DFT results

Compound & Symmetry & System & Functional & WGP extinction ratio at 248 nm [dB] & Transmittance of the wire-grid polariser at a wavelength of 248 nm [%] \\
\hline
brannerite-type ZnV$_2$O$_6$ & - & - & Meep, on r2SCAN with the gap of HSE06 & 38.9 & 33 \\
Ni$_2$Mn$_3$O$_8$ & Pmn2$_1$ & - & Meep, on r2SCAN+U with the gap of HSE06 & 42.7 & 40 \\
La$_4$ZrN$_5$ & C2/m & - & Meep, on r2SCAN & 36.6 & 42 \\
PdSn & P6$_3$/mmc & - & Meep, on r2SCAN & 21.2 & 44 \\
Y$_3$Ni$_6$Zn$_5$ & Immm & - & Meep, on r2SCAN & 18.4 & 42 \\
cubic GeTe & Fm-3m & gap: own, wavelength: 248, period: 100, width: 30, height: 150 & Meep, on r2SCAN+rVV10 & 8.0 & 40 \\
ScHfSn & P4/nmm & gap: HSE06, wavelength: 248, period: 100, width: 30, height: 150 & Meep, on PBEsol & 33.5 & 44 \\
Cu$_{23}$Ag$_{17}$ & P1 & - & Meep, on r2SCAN & 15.6 & 40 \\
MnGa$_2$ & P$\bar{1}$ & gap: HSE06, wavelength: 248, period: 100, width: 30, height: 150 & Meep, on r2SCAN & 28.4 & 55 \\
Nd$_2$BiSb & R$\bar{3}$m & - & Meep, on r2SCAN & 29.0 & 47 \\
B20 CoSi & P213 & - & Meep, on r2SCAN+rVV10 & 44.8 & 35 \\
Ni$_2$MnIrO$_8$ & Cmmm & - & Meep, on r2SCAN & 22.8 & 45 \\
Sb$_8$S$_3$ & R$\bar{3}$m & - & Meep, on r2SCAN+D4 & 22.4 & 51 \\
Ba$_2$GaGeN & P2$_1$/m & - & Meep, on r2SCAN & 24.0 & 44 \\
Mn$_{13}$Fe$_{11}$O$_{32}$ & P$\bar{1}$ & - & Meep, on r2SCAN+U with the gap of HSE06 & 18.2 & 53 \\
CoNi$_3$Ga & R$\bar{3}$m & - & Meep, on r2SCAN & 26.8 & 44 \\
La6ZrO12 & R-3 & - & Meep, on r2SCAN & 2.0 & 93 \\
Th6Mn23-type Y6Fe23 & Fm-3m & - & Meep, on r2SCAN & 21.2 & 44 \\
CaIn$_5$O$_8$ & F$\bar{4}$3m & - & Meep, on r2SCAN & 6.0 & 78 \\
MnAl$_{12}$ & Im$\bar{3}$ & - & Meep, on r2SCAN & 23.4 & 67 \\
K$_3$V$_3$O$_8$ & P$\bar{3}$m1 & - & Meep, on r2SCAN+U with the gap of HSE06 & 6.2 & 78 \\
SrZnBi₂ & I4/mmm, no. 139 & - & Meep, on r2SCAN & 25.2 & 52 \\
Bi5Ru2O12 & C2/m & - & Meep, on r2SCAN with the gap of HSE06 & 24.5 & 48 \\
Ga7Pb2 & P-31m & - & Meep, on r2SCAN & 17.6 & 58 \\